{"formula": "W2Re4B3", "sg": "Ibam", "xc": "r2SCAN", "shear modulus of elasticity [GPa]": 179, "E-modulus [GPa]": 465}
{"formula": "BaB8C", "sg": "P4/mmm, #123", "xc": "PBE", "shear modulus of elasticity [GPa]": 122, "E-modulus [GPa]": 290}
{"formula": "Pb2YLi", "sg": "P4/nmm, #129", "xc": "r2SCAN", "shear modulus of elasticity [GPa]": 25, "E-modulus [GPa]": 65}
{"formula": "TiGeSb", "sg": "P4/nmm, #129", "xc": "r2SCAN", "shear modulus of elasticity [GPa]": 85, "E-modulus [GPa]": 202}